When the 121Sb Mössbauer spectrum of Ca3Sb2F [Pnma] is calculated with r2SCAN+rVV10, the mean IS (vs. InSb) is 0.83 mm/s.